First-principles data

According to PBE+D3(BJ), a neutral vacancy on the tungsten sublattice in Mo1 Te4 W1 (P21/m) (24-atom simulation cell) has an avg. 1NN radial relaxation around the defect (+ outward, − inward) of -0.004 angstrom and a maximum change in position of a host atom of 0.431 angstrom. At the PBEsol level, a neutral vacancy on the nitrogen sublattice (next to 2 Hf and 4 Zr) in Hf1 N3 Zr2 (P21/m) (24-atom simulation cell) shows an avg. 1NN radial relaxation around the defect (+ outward, − inward) of 0.051 angstrom and a maximum change in position of a host atom of 0.073 angstrom. At the PBEsol level, a neutral vacancy on the chromium sublattice in C2 Cr1 Mo1 (P-3m1) (36-atom simulation cell) shows an avg. 1NN radial relaxation around the defect (+ outward, − inward) of 0.069 angstrom and a maximum change in position of a host atom of 0.084 angstrom. At the PBE level, a neutral nickel-on-silicon antisite (4-fold site) in Co1 Ni1 Si4 (R-3m) (24-atom simulation cell) shows an avg. 1NN radial relaxation around the defect (+ outward, − inward) of 0.069 angstrom and a maximum change in position of a host atom of 0.071 angstrom. At the PBE level, a neutral copper-on-beryllium antisite in Be4 Cd1 Cu1 (F-43m) (24-atom simulation cell) shows an avg. 1NN radial relaxation around the defect (+ outward, − inward) of 0.032 angstrom and a maximum change in position of a host atom of 0.055 angstrom. At the PBEsol level, a neutral titanium-on-hafnium antisite in Hf2 O8 Sn1 Ti1 (Immm) (24-atom simulation cell) shows an avg. 1NN radial relaxation around the defect (+ outward, − inward) of -0.069 angstrom and a maximum change in position of a host atom of 0.097 angstrom. According to PBE, a neutral vacancy on the nitrogen sublattice (next to 3 Al and 1 Sc) in Al1 N2 Sc1 (P3m1) (36-atom simulation cell) has an avg. 1NN radial relaxation around the defect (+ outward, − inward) of 0.048 angstrom and a maximum change in position of a host atom of 0.110 angstrom. According to PBEsol, a neutral vacancy on the oxygen sublattice in Cu3 In1 O2 (R-3m) (24-atom simulation cell) has an avg. 1NN radial relaxation around the defect (+ outward, − inward) of -0.042 angstrom and a maximum change in position of a host atom of 1.135 angstrom.